Computed values

Formula; Space group; Theory; Remark; Maximum local spin moment [μ_B]
iron(III) antimonate; Cmmm, orthorhombic; HISS; -; 4.274
molybdenum trichloride; R3̄c, rhombohedral; LDA; "not the ground state; doubtful: a missing or small moment may come from starting with too little spin, or none"; 0.000